Within DFT (PBEsol), triclinic Zn2Sn2P2BiSb in P1 is found to have a density of 5.882 g/cm³, a mean distance to the nearest neighbour of 2.480 Å, a lattice constant a of 5.987 Å, a lattice constant b of 6.020 Å, a lattice constant c of 7.302 Å and a mean distance from Sb to its 4 nearest neighbours of 2.731 Å.
monoclinic Sr4Zn2As2BiSb in Cm was studied in DFT (PBEsol), where its density equals 5.399 g/cm³, its mean distance to the nearest neighbour equals 2.770 Å, its lattice constant a equals 18.41 Å, its lattice constant b equals 4.423 Å, its lattice constant c equals 7.268 Å and its β of the conventional cell equals 90.12 °.
triclinic Fe9Al8In4 in P1 was studied in DFT (PBEsol), where its density equals 6.517 g/cm³, its mean distance to the nearest neighbour equals 2.472 Å, its lattice constant a equals 6.318 Å, its lattice constant b equals 6.488 Å, its lattice constant c equals 7.939 Å and its mean distance from Al to its 6 nearest neighbours equals 2.553 Å.
Within HSE06 hybrid DFT, rhombohedral Cs5AuAsP in R3m is found to have a density of 5.061 g/cm³, a mean distance to the nearest neighbour of 3.229 Å, a lattice constant a of 6.230 Å, a lattice constant c of 28.33 Å, a mean distance from As to its nearest neighbour of 2.531 Å and a mean distance from P to its nearest neighbour of 2.385 Å.
Cu2In3Ga3P4S4 in I222 was studied in r2SCAN meta-GGA, where its density equals 4.541 g/cm³, its mean distance to the nearest neighbour equals 2.370 Å, its lattice constant a equals 5.575 Å, its lattice constant b equals 5.603 Å, its lattice constant c equals 21.84 Å and its mean distance from In to its 4 nearest neighbours equals 2.520 Å.
orthorhombic YAgTeS in Cmm2 was studied in r2SCAN meta-GGA, where its density equals 5.818 g/cm³, its mean distance to the nearest neighbour equals 2.775 Å, its lattice constant a equals 9.034 Å, its lattice constant b equals 10.59 Å, its lattice constant c equals 4.253 Å and its mean distance from S to its 5 nearest neighbours equals 2.766 Å.
Within HSE06 hybrid DFT, trigonal Sr5TaSb3O15 in P3m1 is found to have a density of 6.350 g/cm³, a mean distance to the nearest neighbour of 2.052 Å, a lattice constant a of 5.657 Å, a lattice constant c of 11.55 Å, a mean distance from Ta to its 3 nearest neighbours of 1.935 Å and a mean distance from Sb to its 3 nearest neighbours of 1.911 Å.
Within r2SCAN meta-GGA, orthorhombic Hf2ZrCoNi2Al3 in Amm2 is found to have a density of 8.397 g/cm³, a mean distance to the nearest neighbour of 2.550 Å, a lattice constant a of 3.495 Å, a lattice constant b of 11.79 Å, a lattice constant c of 6.774 Å and a mean distance from Zr to its 11 nearest neighbours of 2.857 Å.
orthorhombic Rh2Ir3Pt3 in C222 was studied in r2SCAN meta-GGA, where its density equals 19.64 g/cm³, its mean distance to the nearest neighbour equals 2.713 Å, its lattice constant a equals 5.462 Å, its lattice constant b equals 7.741 Å, its lattice constant c equals 5.469 Å and its mean distance from Pt to its 12 nearest neighbours equals 2.736 Å.
Within r2SCAN meta-GGA, tetragonal Hf3ScGe4Sb4 in I4mm is found to have a density of 9.028 g/cm³, a mean distance to the nearest neighbour of 2.830 Å, a lattice constant a of 5.374 Å, a lattice constant c of 17.30 Å, a mean distance from Hf to its 9 nearest neighbours of 2.930 Å and a mean distance from Sc to its 9 nearest neighbours of 2.947 Å.
Within DFT (PBEsol), monoclinic Sr4Ni4Sn7Si in Cm is found to have a density of 6.526 g/cm³, a mean distance to the nearest neighbour of 2.690 Å, a lattice constant a of 9.093 Å, a lattice constant b of 8.873 Å, a lattice constant c of 9.388 Å and a β of the conventional cell of 104.0 °.
Within r2SCAN meta-GGA, monoclinic Ba6Sn3AlIn2 in Cm is found to have a density of 4.317 g/cm³, a mean distance to the nearest neighbour of 3.135 Å, a lattice constant a of 8.246 Å, a lattice constant b of 14.27 Å, a lattice constant c of 9.796 Å and a β of the conventional cell of 106.5 °.
Within DFT (PBEsol), monoclinic Y4GaAu3 in Cm is found to have a density of 9.172 g/cm³, a mean distance to the nearest neighbour of 2.915 Å, a lattice constant a of 7.442 Å, a lattice constant b of 9.080 Å, a lattice constant c of 5.883 Å and a β of the conventional cell of 112.2 °.
Within r2SCAN meta-GGA, orthorhombic IrRh2Co2Ni3 in Fmmm is found to have a density of 11.74 g/cm³, a mean distance to the nearest neighbour of 2.559 Å, a lattice constant a of 7.028 Å, a lattice constant b of 7.442 Å, a lattice constant c of 7.483 Å and a mean distance from Ni to its 12 nearest neighbours of 2.588 Å.
monoclinic Hf3TiCrN4 in Cm was studied in r2SCAN meta-GGA, where its density equals 10.85 g/cm³, its mean distance to the nearest neighbour equals 2.118 Å, its lattice constant a equals 9.670 Å, its lattice constant b equals 4.472 Å, its lattice constant c equals 6.828 Å and its β of the conventional cell equals 134.2 °.
Within r2SCAN meta-GGA, BaSrNi4Zn6 in Amm2 is found to have a density of 6.782 g/cm³, a mean distance to the nearest neighbour of 2.566 Å, a lattice constant a of 5.146 Å, a lattice constant b of 10.24 Å, a lattice constant c of 7.916 Å and a mean distance from Sr to its 21 nearest neighbours of 3.462 Å.